We ran transition-state theory on optB88-vdW//r2SCAN+rVV10 on the reaction [C6H7N]* + MoCl5 → [C6H7N]·MoCl5 at a full inhibitor layer of aniline (bound by aniline → C6H6N* + H*; 1.7 per nm²) on amorphous HfO2 with no terminating surface groups (1.19 nm² cell, gas at 10 Pa) (remark: not checked against measurements; one patch of a glass that a learned potential made; with estimated vibrations) and found that its log10 of the net turnover frequency in s⁻¹ at 250 °C, neglecting competing reactions is -13.3, its log10 of the net turnover frequency in s⁻¹ at 400 °C, neglecting competing reactions is -5.8 and its log10 of the net turnover frequency in s⁻¹ at 550 °C, neglecting competing reactions is -1.4.

When the reaction O-H* + WF6 → O-WF5* + HF on methylated amorphous SiO2 (a model of SiOCH), with 2.8 Si-CH3 and 1.4 OH per nm² (1.45 nm² cell, gas at 10 Pa) is calculated with transition-state theory on optB88-vdW//r2SCAN+rVV10 (remark: r2SCAN+rVV10 missed its lab check on sticking probabilities; one patch of a glass that a learned potential made; the slab may have a lower form), the log10 of the net turnover frequency in s⁻¹ at 150 °C, neglecting competing reactions is -5.1, the log10 of the net turnover frequency in s⁻¹ at 250 °C, neglecting competing reactions is -4.2, the log10 of the net turnover frequency in s⁻¹ at 350 °C, neglecting competing reactions is -3.6 and the log10 of the net turnover frequency in s⁻¹ at 450 °C, neglecting competing reactions is -3.1.

When the reaction N-H* + SiH3(NiPr2) → N-SiH3* + HNiPr2 (SiH3(NiPr2) = (diisopropylamino)silane) on amorphous Si3N4 with 4.3 NH2 and 4.3 NH per nm² (1.16 nm² cell, gas at 10 Pa) is calculated with transition-state theory on r2SCAN+rVV10 (remark: this method missed its lab check on sticking probabilities; a lower path may exist; its edge-sharing tetrahedra may be unusually reactive; one patch of a glass that a learned potential made; the slab has a lower form), the log10 of the net turnover frequency in s⁻¹ at 150 °C, neglecting competing reactions is -8.3, the log10 of the net turnover frequency in s⁻¹ at 250 °C, neglecting competing reactions is -7.1, the log10 of the net turnover frequency in s⁻¹ at 350 °C, neglecting competing reactions is -6.3 and the log10 of the net turnover frequency in s⁻¹ at 450 °C, neglecting competing reactions is -5.8.

When the reaction O-[C3H9Si]* + Hf(NMe2)4 → O-Hf(NMe2)3* + [C3H9Si]NMe2 (Hf(NMe2)4 = tetrakis(dimethylamido)hafnium) at a full inhibitor layer of (dimethylamino)trimethylsilane (bound by SiMe3(NMe2) + H* → SiC3H9* + C2H7N; 2.7 per nm²), less one molecule per cell, on OH-terminated amorphous Al2O3 (7.2 OH nm⁻²) (1.11 nm² cell, gas at 10 Pa) is calculated with transition-state theory on ωB97M-V//r2SCAN+rVV10 (remark: not checked against measurements; one patch of a glass that a learned potential made; the slab has a lower form; with estimated vibrations), the log10 of the net turnover frequency in s⁻¹ at 150 °C, neglecting competing reactions is -5.5, the log10 of the net turnover frequency in s⁻¹ at 250 °C, neglecting competing reactions is -5.7 and the log10 of the net turnover frequency in s⁻¹ at 350 °C, neglecting competing reactions is -5.8.

When the reaction MoF6 → MoF5* + F* at a full inhibitor layer of trimethoxy(propyl)silane (bound by Si(nPr)(OMe)3 → SiC5H13O2* + CH2O* + ½ H2; 2.0 per nm²) on bare W(110) (1.48 nm² cell, gas at 10 Pa) is calculated with transition-state theory on optB88-vdW//r2SCAN+rVV10 (remark: not checked against measurements; from a constrained structure, not a true saddle; the adsorbed precursor is ionized, so this holds only at about one per cell; the inhibitors move aside, over an unknown barrier; the product can fall back, so it assumes a further step that takes 1 s; with estimated vibrations), the log10 of the net turnover frequency in s⁻¹ at 250 °C, neglecting competing reactions is 3.3, the log10 of the net turnover frequency in s⁻¹ at 400 °C, neglecting competing reactions is 2.3 and the log10 of the net turnover frequency in s⁻¹ at 550 °C, neglecting competing reactions is 1.6.

We ran transition-state theory on optB88-vdW//r2SCAN+rVV10 on the reaction MoO2Cl2 → MoO2Cl* + Cl* at a full inhibitor layer of ethanol (bound by EtOH → C2H5O* + ½ H2; 5.7 per nm²), less one molecule per cell, on bare Ru(0001) (1.57 nm² cell, gas at 10 Pa) (remark: not checked against measurements; from a constrained structure, not a true saddle; the adsorbed precursor is ionized, so this holds only at about one per cell; the inhibitors move aside, over an unknown barrier; the top may be a constrained point on the way into the layer; with estimated vibrations) and found that its log10 of the net turnover frequency in s⁻¹ at 250 °C, neglecting competing reactions is 2.5, its log10 of the net turnover frequency in s⁻¹ at 400 °C, neglecting competing reactions is 1.8 and its log10 of the net turnover frequency in s⁻¹ at 550 °C, neglecting competing reactions is 1.3.

We ran transition-state theory on rev-vdW-DF2//r2SCAN+rVV10 on the reaction MoCl5 → MoCl4* + Cl* at a full inhibitor layer of 1,3-dimethylimidazol-2-ylidene (bound by IMe → C5H7N2* + ½ H2; 2.6 per nm²), less one molecule per cell, on bare (110) face of molybdenum (1.54 nm² cell, gas at 10 Pa) (remark: not checked against measurements; the product can fall back, so it assumes a further step that takes 1 s; with estimated vibrations) and found that its log10 of the net turnover frequency in s⁻¹ at 250 °C, neglecting competing reactions is 1.5, its log10 of the net turnover frequency in s⁻¹ at 400 °C, neglecting competing reactions is 1.1 and its log10 of the net turnover frequency in s⁻¹ at 550 °C, neglecting competing reactions is 0.9.

We ran transition-state theory on r2SCAN+rVV10 on the reaction [C5H4N]* + MoO2Cl2 → Cl* + [C5H4N]MoO2Cl* at a full inhibitor layer of pyridine (bound by pyridine → C5H4N* + ½ H2; 4.7 per nm²) on bare (111) face of copper (1.48 nm² cell, gas at 10 Pa) (remark: not checked against measurements; from a constrained structure, not a true saddle; the adsorbed precursor is ionized, so this holds only at about one per cell; the product can fall back, so it assumes a further step that takes 1 s; with estimated vibrations) and found that its log10 of the net turnover frequency in s⁻¹ at 250 °C, neglecting competing reactions is -14.8, its log10 of the net turnover frequency in s⁻¹ at 400 °C, neglecting competing reactions is -14.3 and its log10 of the net turnover frequency in s⁻¹ at 550 °C, neglecting competing reactions is -14.0.